## VZr3O (Cmcm, No. 63), antiferromagnetic order between adjacent (001) planes
HSE06 results
computed band gap: 0.0 eV

## monoclinic benzene (C6H6), under 1 GPa pressure
HSE06+D3 results
computed band gap: 5.2 eV

## PtRu (P4/mmm, No. 123)
GW (G₀W₀@PBE) results
computed band gap: 0.0 eV

## BiIn2LaTe4 (P2/m, No. 10)
rev-vdW-DF2 results
computed band gap: 0.0 eV

## SrCaNb2O6 (Pmn21), +0.75% uniaxial strain along [010]
PBEsol results
computed band gap: 0.0 eV

## In5P2As2Sb (C2, No. 5)
GAM results
computed band gap: 0.0 eV

## AgCo (R-3m, No. 166), antiferromagnetic order between adjacent (0001) planes
HSE06 results
computed band gap: 0.0 eV

## O1-NiO2 (P-3m1), +0.8% uniaxial strain along [1-100]
MGGAC results
computed band gap: 1.7 eV

## Pt2In (Fm-3m), at 15 GPa
rVV10 results
computed band gap: 0.0 eV

## In2AlSe3 (P1, No. 1), under uniaxial strain of +3.6% in the [010] direction, other dimensions fixed
GW (G₀W₀@r2SCAN) results
computed band gap: 1.8 eV

## InWO4 (P-3m1, No. 164), (10-10) biaxial strain, ε = -2%
r²SCAN results
computed band gap: 3.6 eV

## TePCl (P3m1, No. 156)
r2SCAN-L results
computed band gap: 1.2 eV

## TaW2Ru (Fm-3m), on the lattice of TaW2Ag
HSE06 results
computed band gap: 0.0 eV

## ZnIn2SnN4 (Pm), on the lattice of ZnGa2SnN4
HISS results
computed band gap: 1.9 eV

## GaMnGe (P4/nmm, No. 129), (001) biaxial strain, ε = +1%
SOGGA results
computed band gap: 0.0 eV

## Zr3Ni4Ge4 (Immm), +4.5% shear strain between [100] and [010]
SCAN+rVV10 results
computed band gap: 0.0 eV

## Li4Au4Ge (I4/mmm, No. 139)
HSE12s results
computed band gap: 0.0 eV

## NiPtCa2O6 (R-3, No. 148)
HSE06 results
computed band gap: 1.1 eV

## In2CaAs2 (P63/mmc, No. 194)
GW (G₀W₀@r2SCAN) results
computed band gap: 0.6 eV

## AlInPSb (P21/m, No. 11), +2% biaxial strain parallel to (001), zero out-of-plane strain
SG4 results
computed band gap: 0.0 eV

## MgSe (R-3m)
B3LYP results
computed band gap: 3.8 eV
lab value: MgSe (zincblende, F-43m): band gap = 4.0 eV

## FeHf2Si (Amm2, No. 38)
PBEsol+DMFT results
computed band gap: 0.0 eV

## Pb3SeSTe (C2/c)
HSE06 results
computed band gap: 0.8 eV

## SnCs2Cl5Br (I4mm, No. 107)
r²SCAN results
computed band gap: 2.8 eV

## SnSc2N (P63/mmc, No. 194)
revTPSS results
computed band gap: 0.0 eV

## LiMgLa2Ir2Si4 (C222)
HSEsol results
computed band gap: 0.0 eV

## TiBi2ScO6 (R3)
rev-vdW-DF2+U results
remark: doubtful: a missing or small moment may come from starting with too little spin, or none
computed band gap: 0.0 eV

## fergusonite NbYO4, (010) biaxial strain, ε = -1.5%
LDA results
computed band gap: 3.5 eV
lab value: unstrained NbYO4 (C2/c): optical gap = 4.4 eV (luminescence excitation spectrum)

## AlB5N6 (P3m1, No. 156), (10-10) biaxial strain, ε = -2.4%
PBEsol results
computed band gap: 2.9 eV

## PbSn4O9 (C2)
HSE06 results
computed band gap: 3.7 eV

## Pt3Pd2In (Fddd), -3% biaxial strain in the (001) plane
PBEsol results
computed band gap: 0.0 eV

## Ta3NbRu2 (P1)
r²SCAN results
computed band gap: 0.0 eV